Zn-doped GaAs (10^17.6 cm⁻³) grown at 500 °C with an anion share of 0.5
functional: HSE (33% exact exchange) defect energies in mass action
remark: an upper limit
log10 of the compensating charge per cm³: 12

Cu-doped ZnTe (10^17.25 cm⁻³) grown at 600 °C with an anion share of 1
functional: VASP (PBEsol)
remark: an upper limit
log10 of the compensating charge per cm³: 12

(As, O)-codoped ZnTe (10^16.7 and 10^17.4 cm⁻³, respectively) grown at 700 °C and an anion share of 0.6
functional: VASP (PBEsol with hybrid band edges)
remark: an upper limit
log10 of the compensating charge per cm³: 12

Zn-doped AlSb (10^17.55 cm⁻³) grown at 400 °C with an anion share of 0.3
functional: our DFT code (r²SCAN)
remark: an upper limit
log10 of the compensating charge per cm³: 12

boron-doped silicon with a dopant concentration of 10^20.31 cm⁻³, grown at 500 °C under a hydrogen partial pressure of 10^0 bar and subsequently annealed at 500 °C
functional: our DFT code (r²SCAN)
remark: an upper limit
log10 of the compensating charge per cm³: 12

P-doped ZnTe (10^17 cm⁻³) grown at 900 °C with an anion share of 0.4
functional: HSE (33% exchange) defect energies with mass action
remark: an upper limit
log10 of the compensating charge per cm³: 12

Ta-doped WS2 (10^17 cm⁻³) grown at 900 °C with an anion share of 0
functional: VASP (PBEsol)
remark: an upper limit
log10 of the compensating charge per cm³: 12

BP doped to 10^17.15 cm⁻³ with zinc, grown at 1100 °C in 10^−1 bar of hydrogen with the anion chemical potential a fraction 0 of the way from the anion-poor to the anion-rich limit, and subsequently annealed at 700 °C
functional: VASP (PBEsol)
remark: an upper limit
log10 of the compensating charge per cm³: 12

CuAlS2, doped with 10^17.2 cm⁻³ Zn, grown at 600 °C with anion share 1 and copper share 0.8
functional: VASP (PBEsol)
log10 of the compensating charge per cm³: 15.07
supersaturation: -0.637 eV

Ge, doped with 10^19.88 cm⁻³ Ga, grown at 700 °C
functional: VASP (PBEsol with hybrid band edges)
remark: an upper limit
log10 of the compensating charge per cm³: 12

ZnTe:As (1% CdTe, [As] = 10^17.5 cm⁻³, growth temperature 950 °C, anion share 0.5)
functional: our DFT code (r²SCAN)
remark: an upper limit
log10 of the compensating charge per cm³: 12

Tl-doped SnSe (10^18.5 cm⁻³) grown at 250 °C with an anion share of 1
functional: VASP (PBEsol with hybrid band edges)
remark: an upper limit
log10 of the compensating charge per cm³: 12